First-principles data

| Compound | System | Functional | Remark | C_Q(⁷¹Ga) [MHz] | EFG tensor asymmetry |
|---|---|---|---|---|---|
| low-density a-InGaZnO4 model with ρ = 4.75 g·cm⁻³ | Ga atom (bonded to 4 O; 3.30 Å from the defect) at an O vacancy (charge 0; the missing O was bonded to 3 In; nearest metals In at 1.9 Å, In at 2.1 Å, In at 2.4 Å, Ga at 3.3 Å and Ga at 3.6 Å) | r²SCAN | such values missed their lab check; a learned potential made the glass; the sign means little, as η is near 1 | -10.2 | 0.99 |